- RuRh8, film, in (100) orientation,, slab thickness ca. 8 Å, Miller indices {110} in the underlying cubic lattice, Ni substitution at the outermost Rh positions: HSE magnetic moment 0.72 Bohr magnetons per atom
- Co(0001) surface [R-3m], slab thickness = 6.7 Å: r²SCAN magnetic moment 1.88 Bohr magnetons per atom
- La6Mn2InGaS14 [P3]: GGA-PBEsol (remark: not the ground state) magnetic moment 0.42 Bohr magnetons per atom
- MnGe4Se5 [I4]: HSE magnetic moment 0.50 Bohr magnetons per atom
- Y2AlFeI2 [Cm]: GAM magnetic moment 0.24 Bohr magnetons per atom
- W2IrRh, (110) film, about 8 Å thick, with Co for the outermost Rh: HSE magnetic moment 0.10 Bohr magnetons per atom
- Co3In2O8(110) surface [C2/m], slab thickness = 14.8 Å: HISS magnetic moment 0.18 Bohr magnetons per atom
- DyNbO4 [C2/c], (010) surface, 10.9 Å film: HSE magnetic moment 0.83 Bohr magnetons per atom
- NiAu(110) surface [P4/nmm], slab thickness = 8.0 Å: GGA-PBEsol magnetic moment 0.31 Bohr magnetons per atom
- Cr2ZrS4(001) surface [C2/m], slab thickness = 5.4 Å: BEEF-vdW magnetic moment 0.54 Bohr magnetons per atom
- Sr2UCoO6 [Fm-3m]: HSE magnetic moment 0.30 Bohr magnetons per atom
- Fe2PtPdNi2(101) surface [P4/mmm], slab thickness = 10.2 Å: r²SCAN magnetic moment 1.42 Bohr magnetons per atom
- zircon-type YCrO4(110) surface, slab thickness = 5.0 Å: r²SCAN magnetic moment 0.17 Bohr magnetons per atom
- NpIrSn [P-62m]: LDA magnetic moment 1.10 Bohr magnetons per atom
- CrCo5 [C2/m], (100) surface, 3.7 Å film: PBEsol+SOC (remark: doubtful) magnetic moment 0.96 Bohr magnetons per atom
- Rb2ReI6(111) surface [Fm-3m], slab thickness = 19.4 Å: r²SCAN (remark: not the ground state) magnetic moment 0.33 Bohr magnetons per atom
- FeCuO3(0001) surface [R-3], slab thickness = 9.1 Å: LDA+U (remark: not the ground state) magnetic moment 0.60 Bohr magnetons per atom
- RbHoS2 [R-3m]: TM (remark: not the ground state) magnetic moment 1.00 Bohr magnetons per atom
- MnCr2O8 [P-3], two-dimensional crystal, 1L: r²SCAN magnetic moment 0.27 Bohr magnetons per atom
- Co2PtNi3Al6(100) surface [P2/m], slab thickness = 12.2 Å: r2SCAN+rVV10 magnetic moment 0.18 Bohr magnetons per atom
- AgNi2GaF8(010) surface [Cmmm], slab thickness = 10.1 Å: HISS magnetic moment 0.33 Bohr magnetons per atom
- AmP [Fm-3m]: GGA-PBEsol magnetic moment 3.00 Bohr magnetons per atom
- Co2Pt3Ni4 [C2/m], (100) surface, 10.4 Å film: r2SCAN+rVV10 magnetic moment 0.96 Bohr magnetons per atom
- IrCoCuAl [F-43m]: optPBE-vdW magnetic moment 0.25 Bohr magnetons per atom